| crystal | symmetry | method | result |
|---|---|---|---|
| CaRuO3 | R-3c | r2SCAN meta-GGA | logarithmic volume derivative of the magnetic moment 0.05; modulus of hydrostatic compression 190 GPa |
| TlAgMn₂Br₆ | C2/c | r²SCAN+U+rVV10 | EFG V_zz (Tl) -7.30 ×10²¹ V/m²; EFG asymmetry parameter η at the Tl site 0.12; EFG V_zz (Ag) -8.28 ×10²¹ V/m²; EFG asymmetry parameter η at the Ag site 0.01; EFG V_zz (Mn) 1.19 ×10²¹ V/m²; EFG asymmetry parameter η at the Mn site 0.84 |
| Sc₁₁Ni₄Ga₉ | Cmmm | r2SCAN meta-GGA | net magnetization 0.00 μB/atom |
| K₂LiNiCl₆ | R3̄m | r²SCAN+U | Fermi-level density of states 0.26 per eV per atom |
| AgNiPuO₆ | P3̄1c | r²SCAN+U | Drude plasma frequency 0.46 eV; RMS Fermi velocity 0.99 ×10⁵ m/s; electrical resistivity times electron MFP 249 ×10⁻¹⁶ Ω m²; lowest free-carrier plasma energy 0.37 eV; ω_p,max 0.60 eV; resistivity–mean free path product along the best axis 162 ×10⁻¹⁶ Ω m² |
| LiAgOsBr₆ | P3̄1c | r²SCAN+rVV10 | absolute local spin moment on Os including SOC 1.06 μB |
| La4Rh2In5 | P2/m | r2SCAN meta-GGA | absorption cross section per unit volume of a small sphere in water from 400 to 700 nm 19 μm²/μm³; absorption cross section per unit volume of a small sphere in water from 700 to 1350 nm 5.3 μm²/μm³ |
| Cs3AlS3 | P21/c | r²SCAN+rVV10 | EFG V_zz (Al) 1.82 ×10²¹ V/m²; EFG asymmetry parameter η at the Al site 0.51; magnitude of e²qQ/h at the Al site 6.47 MHz; maximum aluminum nuclear quadrupole resonance (NQR) frequency 1.85 MHz |
| Y₃Ag₃ZrSe₈ | R3̄m | r²SCAN+rVV10 | elastic modulus c11 110 GPa; elastic modulus c12 39.3 GPa; elastic modulus c13 40.6 GPa; elastic modulus c33 69.1 GPa; elastic modulus c44 9.4 GPa; elastic modulus c14 -3.3 GPa |
| TlCuMn2Cl8 | P-3 | r²SCAN+U+rVV10 | avg. Bader vol. (Tl) 31.0 Å^3; avg. Bader vol. (Cu) 9.5 Å^3; avg. Bader vol. (Mn) 13.1 Å^3; avg. Bader vol. (Cl) 27.5 Å^3 |
| PaSi₂ | P6/mmm | r2SCAN meta-GGA | number of electrons in occupied 6d states per Pa atom 3.2; normalized first moment of the occupied Pa 6d projected density of states about E_F -3.47 eV; number of electrons in occupied 5f states per Pa atom 1.8; normalized first moment of the occupied Pa 5f projected density of states about E_F -0.96 eV; number of electrons in occupied 3p states per Si atom 2.6; normalized first moment of the occupied Si 3p projected density of states about E_F -4.12 eV |
| SrLa2SnO6 | R-3 | r2SCAN meta-GGA | bulk modulus B_0 99 GPa |
| RbCr₂F₇ | P2/m | HSE06 hybrid DFT | theoretical minimum direct band gap 5.17 eV |
| Ba₃Ti₂S₇ | I4/mmm | r2SCAN meta-GGA | m_e* 0.25 m_0 |
| CaAl₂As₂ | R3̄m | r2SCAN meta-GGA | formation energy per atom -0.82 eV atom⁻¹ |
| ordered In₀.₂₅Ga₀.₇₅ | P6₃/mmc | r2SCAN meta-GGA | magnitude of e²qQ/h at the Ga site 4.20 MHz; maximum gallium nuclear quadrupole resonance (NQR) frequency 2.17 MHz |